{"compound": "ZrSnSe4", "space_group": "Imm2", "method": "HSE06 hybrid DFT", "calculated minimum direct band gap [eV]": 1.28}
{"compound": "Ba2Ta15O32", "space_group": "R-3", "method": "r2SCAN meta-GGA", "net transport spin polarization along the majority-spin direction [%]": 0.00, "ħω_p (minimum over directions) [eV]": 0.58, "maximum directional plasma frequency ωp,max [eV]": 0.59, "product of bulk resistivity and electron mean free path [10⁻¹⁶ Ω m²]": 119.9, "ρ × λ (best axis) [10⁻¹⁶ Ω m²]": 119.8, "highest ρλ among the transport axes [10⁻¹⁶ Ω m²]": 120.1}
{"compound": "MgZrN2", "space_group": "I4_1/amd", "method": "r2SCAN with the gap of HSE06, with independent particles", "film k at 633 nm": 0.00, "633 nm refractive index (RI) of the film": 2.89}
{"compound": "CrB-type YGe", "method": "r2SCAN meta-GGA", "Ep,mid/Ep,max of the three principal plasma energies": 0.53, "α_sol (flat surface) [%]": 52, "luminous transmittance in daylight (10 nm film) [%]": 31.4, "quasi-static Q_LSPR (−ε1/ε2) at 555 nm": 0.00, "spectral reflectance at 555 nm [%]": 41, "absolute reflectance anisotropy between polarizations at 555 nm [points]": 13}
{"compound": "Nb6GaC4", "space_group": "Cmcm", "method": "r2SCAN meta-GGA", "calculated VBM–CBM gap [eV]": 0.00}
{"compound": "RuCu2Al7(112) surface", "space_group": "P4/mnc", "method": "r2SCAN meta-GGA", "surface energy per unit area [J/m2]": 1.44}
{"compound": "AgMgInSe3", "space_group": "Cm", "method": "r2SCAN meta-GGA", "κL along the highest-κ direction at 300 K (r2SCAN, BTE) [W/(m K)]": 1.79, "κL(isotopically pure)/κL(natural) − 1 (r2SCAN, 300 K) [%]": 1.11}
{"compound": "O3-NaCrO2", "method": "r2SCAN meta-GGA", "bulk elastic modulus [GPa]": 137}
{"compound": "Ba2(CN2)Br2", "space_group": "C2/m", "method": "rev-vdW-DF2", "crystal density [g/cc]": 4.28, "formation energy ΔEcp relative to the most competing phases [meV atom⁻¹]": -23}
{"compound": "Mg2MnF6", "space_group": "P-31m", "method": "Boltzmann equation in r2SCAN+U+rVV10", "off-diagonal share of the phonon thermal conductivity at 300 K in an r2SCAN+U BTE calculation [%]": 4.78, "mean fractional linewidth ⟨Γ/ω⟩ at T = 300 K from the r2SCAN+U phonon Boltzmann equation [%]": 1.62}
{"compound": "Sr3Hf2O7", "space_group": "Ccce", "system": "(010) surface", "method": "r2SCAN+rVV10", "surface energy per unit area [J/m2]": 0.94}
{"compound": "ordered Hg0.25Cd0.75", "space_group": "P6_3/mmc", "method": "r2SCAN, for the best-conducting or the mean polarisation", "lowest plasmon energy ħω_p (highest-conductivity or averaged polarization) [eV]": 7.65}
{"compound": "LaAl", "space_group": "Cmcm", "method": "r2SCAN+rVV10", "volume [Å³ per atom]": 26.2}
{"compound": "MgIn2Bi", "space_group": "P4/mmm", "method": "r2SCAN+rVV10", "volume [Å³ per atom]": 26.2}
{"compound": "Fe8Zn", "space_group": "I4/mmm", "method": "r2SCAN, with independent particles", "film k at 193 nm": 1.27, "193 nm refractive index (RI) of the film": 1.24}
{"compound": "ZrN", "space_group": "P6_3/mmc", "method": "r2SCAN meta-GGA", "net transport spin polarization along the majority-spin direction [%]": 0.00, "ħω_p (minimum over directions) [eV]": 1.84, "maximum directional plasma frequency ωp,max [eV]": 3.09, "product of bulk resistivity and electron mean free path [10⁻¹⁶ Ω m²]": 49.2, "ρ × λ (best axis) [10⁻¹⁶ Ω m²]": 32.1, "highest ρλ among the transport axes [10⁻¹⁶ Ω m²]": 67.2}
{"compound": "Sc5Ge2", "space_group": "C2/c", "method": "r2SCAN meta-GGA", "crystal density [g/cc]": 4.03, "formation energy ΔEcp relative to the most competing phases [meV atom⁻¹]": 59, "cohesive energy Ec [eV atom⁻¹]": 4.63, "total DOS at the Fermi energy [per eV per atom]": 0.58}
{"compound": "Ba4PtO6", "space_group": "R-3c", "method": "Boltzmann equation in the hybrid HSE06", "relative coherence contribution to the lattice thermal conductivity at 300 K (BTE, HSE06) [%]": 12.69, "κL anisotropy (max/min) at 300 K from the HSE06 phonon BTE": 1.20, "smallest principal value of the HSE06 BTE lattice thermal conductivity tensor at 300 K [W/(m K)]": 2.43, "avg. phonon linewidth/frequency (300 K, BTE, HSE06) [%]": 2.22, "HSE06 lattice thermal conductivity κ_lat at 300 K, averaged over x, y and z [W/(m K)]": 2.59}
{"compound": "ordered Hg0.25Cd0.75Se", "space_group": "P-43m", "method": "r2SCAN+rVV10", "crystal density [g/cc]": 6.20, "formation energy ΔEcp relative to the most competing phases [meV atom⁻¹]": 9, "cohesive energy Ec [eV atom⁻¹]": 2.53}
{"compound": "pyrite-type GeN2", "space_group": "Pa-3", "method": "QSGW with the vertex", "quasiparticle band gap from QSGW including vertex corrections [eV]": 4.26, "lowest direct QP bandgap (QSGW incl. vertex correction) [eV]": 4.73}
{"compound": "ordered Sc3.5In1.5N", "space_group": "I4/mmm", "system": "temperature: 300", "method": "Boltzmann equation in the hybrid HSE06", "remark": "without scattering by electrons; metallic, and in good metals electrons carry most of the heat; the lattice part leaves out scattering by electrons, so may be too high", "HSE06 lattice thermal conductivity κ_lat at 300 K, averaged over x, y and z [W/(m K)]": 9.05, "smallest principal value of the HSE06 BTE lattice thermal conductivity tensor at 300 K [W/(m K)]": 2.95, "κL anisotropy (max/min) at 300 K from the HSE06 phonon BTE": 4.10}
{"compound": "Li2In5", "space_group": "C2/m", "method": "phonons alone in r2SCAN, at 300 K", "mean free path of conduction electrons at 300 K with the r2SCAN meta-GGA [nm]": 8.7}
{"compound": "Ag2HgGeSeS3(110) surface", "space_group": "Cm", "method": "r2SCAN meta-GGA", "surface energy per unit area [J/m2]": 0.30}
{"compound": "SrLaMgTaO6", "space_group": "Pc", "method": "r2SCAN+rVV10", "magnetic moment [μB/atom]": 0.00}
{"compound": "ScFeCo2", "space_group": "Fm-3m", "system": "j: 0.1, double counting: fixed, bands: r2scan, kelvin: 600", "method": "r2SCAN+DMFT at 600 K with J = 0.1 eV and a fixed double counting, paramagnetic, with an assumed rate for phonons", "ρ (paramagnetic, DMFT, T = 600 K) [uOhm cm]": 99}
{"compound": "TmCo4B", "space_group": "P6/mmm", "method": "r2SCAN meta-GGA", "shear modulus of elasticity [GPa]": 80, "Young's modulus E [GPa]": 208}
{"compound": "LaHBr2", "space_group": "P63/mmc", "method": "r2SCAN+rVV10", "a-axis lattice thermal conductivity at 300 K (r2SCAN, phonon BTE) [W/(m K)]": 8.90, "b-axis lattice thermal conductivity at 300 K from the Boltzmann transport equation with r2SCAN [W/(m K)]": 8.90, "c-axis lattice thermal conductivity at 300 K from the Boltzmann transport equation with r2SCAN [W/(m K)]": 1.22, "r2SCAN BTE mean free path Λ50 at 50% thermal conductivity accumulation at 300 K [nm]": 39.8, "isotope-pure κph at T = 300 K, averaged over directions (BTE, r2SCAN) [W/(m K)]": 6.45, "four-phonon contribution to the total scattering rate of heat-carrying phonons at 300 K (BTE, r2SCAN) [%]": 10.8}
{"compound": "K2S3", "space_group": "Cmc21", "method": "HSE06 hybrid DFT", "lattice contribution to the a-axis thermal conductivity at 300 K (HSE06 + BTE) [W/(m K)]": 0.70, "κL along b at 300 K (BTE, HSE06) [W/(m K)]": 0.73, "κL,c (300 K, BTE, HSE06) [W/(m K)]": 0.59, "phonon mean free path at 50% cumulative lattice thermal conductivity at 300 K (BTE, HSE06) [nm]": 5.8, "direction-averaged LTC in the isotopically pure limit at 300 K (phonon BTE at the HSE06 level) [W/(m K)]": 0.68, "τ_4ph⁻¹/τ_tot⁻¹ for heat-carrying phonons at T = 300 K (HSE06, Boltzmann equation) [%]": 17.4}
{"compound": "Sc3AsSe2", "space_group": "Immm", "method": "r2SCAN meta-GGA", "volume [Å³ per atom]": 20.5}
{"compound": "KCaBiCl6", "space_group": "P2_1", "system": "temperature: 900, bands: hse06, carriers: electrons, doping: 19", "method": "r2SCAN's bands fitted to HSE06's (with spin-orbit coupling)", "input bandgap (HSE06+SOC) [eV]": 3.81}
{"compound": "BaPdGe", "space_group": "P2_13", "method": "r2SCAN meta-GGA", "magnetic moment [μB/atom]": 0.00}
{"compound": "CuRhSnS4", "space_group": "P4_122", "method": "r2SCAN meta-GGA", "volume [Å³ per atom]": 18.7}